Simulation summary

crystal	symmetry	system	method	calculated bandgap [eV]	experiment
monoclinic Y6CSe3S2	C2/m, No. 12	(010) surface, 11.6 Å film	r2SCAN meta-GGA	0.00	-
η-AuSn4	Ccce	(010) surface, 11.7 Å film	HSE06 hybrid DFT	0.00	-
hexagonal Ni3Ba	P63/mmc, No. 194	-	HSE06 hybrid DFT	0.00	-
AgAuSc	-	(100) thin film, about 9 Å thick, with Pd for the outermost Ag	GGA-PBEsol	0.00	-
tetragonal Rh3MnHf4	P4/mmm, No. 123	(110) surface, 6.8 Å film	r2SCAN meta-GGA	0.00	-
tetragonal IrCa4	I41/amd, No. 141	(001) surface, 6.1 Å film	HSE06 hybrid DFT	0.00	-
ordered InP0.75As0.25	-	(11-20) thin film, about 10 Å thick ({110} on the underlying cubic axes)	HSE06 hybrid DFT	1.59	-
monoclinic In2PdSc	C2/m, No. 12	(110) surface, 4.5 Å film	HSE06 hybrid DFT	0.00	-
orthorhombic ordered CdSe0.25S0.75	Amm2, No. 38	-	TASK	2.28	-
orthorhombic WZr3N6	Cmc21, No. 36	-	GGA-PBEsol	1.50	-
tetragonal Hf4ScN4	I4/m, No. 87	-	r²SCAN+D3(BJ)-ATM+SOC	0.00	-
orthorhombic ordered LaGa0.5Al2.5	Amm2, No. 38	-	HSEsol+SOC	0.00	-
tetragonal IrCs2FCl5	I4mm, No. 107	(100) surface, 3.6 Å film	HSE03	1.39	-
orthorhombic Ta2Ge	Pnma, No. 62	-	HSEsol	0.00	Ta2Ge (phase not stated): band gap = 0 eV (a metal, no gap)
LaCu2Au	Cmcm	-	BEEF-vdW	0.00	-
tetragonal GaPtZr4	I422, No. 97	(100) surface, 13.3 Å film	r²SCAN+SOC	0.00	-